DFT results

| Crystal | Space group | Case | Theory | Remark | Net spin on the atom (in its Voronoi cell) [electrons] |
|---|---|---|---|---|---|
| alpha-quartz SiO2 | P3221 | interstitial F next to interstitial H, charge +1, spin 1/2, about C1 symmetry, nucleus: Si with 4 O at 1.60 to 1.63 Å, 3.06 Å from the atom with the most spin | HSE06 hybrid DFT | HSE06, which gave the structure, may spread the hole too far | -0.001 |